DFT results

crystal; symmetry; method; electrons per atom (filled shells, Sb 5p); band centre from the valence band top (filled shells, Sb 5p) [eV]
Tb3Cu3Sb4; I-43d; DFT (r2SCAN); 3.8; -2.86